Simulation summary

- surface-hydroxylated bixbyite-structured In₂O₃(111) bearing 3.4 bridge-bonded OH per nm², surface In atom (bonded to 5 O, and to O of the adsorbate; 1.4 Å below the adsorbate-free surface's top heavy atom; one of 2 alike) beside the adsorbed product of the step O-H* + Ti(OiPr)4 → O-Ti(OiPr)3* + iPrOH, 0.56 nm⁻² coverage: r2SCAN ΔSCF on r2SCAN+rVV10 geometries (remark: its lab check passed, but had no case like this; its calibration, in a metal, may not carry over; the product may have lower forms) core-level In 3d5/2 binding energy (from the vacuum level of the adsorbate-free surface, calibrated to one measured line) 448.42 eV
- bare, unpassivated (100) TiN, In atom (in CH3In; bonded to C, and to 2 Ti of the surface) of the adsorbed product of the step InMe2* → InMe* + Me* (earlier: InMe3 dissociates at its bond to Me), 0.86 nm⁻² coverage: RPBE ΔSCF on r2SCAN+rVV10 geometries (remark: its lab check passed, but had no case like this; the program warned about the relaxation's electronic state; its calibration, in a metal, may not carry over; the product may have lower forms) core-level In 3d5/2 binding energy (from the Fermi level, calibrated to one measured line) 444.49 eV
- bare InP(110), surface In atom (bonded to 3 P, and to S of the adsorbate; 0.5 Å below the adsorbate-free surface's top heavy atom) beside intact adsorbed H2S, coverage 0.68 per nm²: PBEsol ΔSCF on r2SCAN+rVV10 geometries (remark: its lab check passed, but had no case like this; its calibration, in a metal, may not carry over) core-level In 3d5/2 binding energy (from the vacuum level of the adsorbate-free surface, calibrated to one measured line) 449.20 eV
- silanol-terminated α-quartz SiO₂(0001) slab (geminal SiOH: 9.7 nm⁻²), In atom (in C2H6In; bonded to 2 C, and to 2 O of the surface) of the adsorbed product of the step O-H* + InMe3 → O-InMe2* + CH4, 0.70 nm⁻² coverage: PBEsol ΔSCF on r2SCAN+rVV10 geometries (remark: its lab check passed, but had no case like this; its calibration, in a metal, may not carry over; the product may have lower forms) core-level In 3d5/2 binding energy (from the vacuum level of the adsorbate-free surface, calibrated to one measured line) 450.46 eV
- distorted cubic TaN(100) without adsorbates, In atom (in Cl2In; bonded to 2 Cl, and to Ta of the surface) of reacted InCl3 (split into Cl2In (on Ta) and Cl (on Ta)), 0.65 nm⁻² coverage: r2SCAN ΔSCF on r2SCAN+rVV10 geometries (remark: its lab check passed, but had no case like this; the thin slab distorts; the surface is metastable, as it has a lower form; the slab is probably too thin, so it may be 0.4 eV off; its calibration, in a metal, may not carry over; other products may be lower) core-level In 3d5/2 binding energy (from the Fermi level, calibrated to one measured line) 444.30 eV
- hydroxylated wurtzite ZnO(0001) (5.6 bridging OH/nm²), In atom (in C2H6InO; bonded to O and C, and to 2 O of the surface) of the adsorbed product of the step O-InEt2* + H2O → O-InEt(OH)* + C2H6 (earlier: InEt3 binds at O-H and loses Et as C2H6), 0.92 nm⁻² coverage: r2SCAN ΔSCF on r2SCAN+rVV10 geometries (remark: its lab check passed, but had no case like this; the slab has an unscreened polarization field; the slab's own field lowers the top's lines by roughly 0.2 eV against the substrate's; its calibration, in a metal, may not carry over; the product may have lower forms) core-level In 3d5/2 binding energy (from the vacuum level of the adsorbate-free surface, calibrated to one measured line) 447.75 eV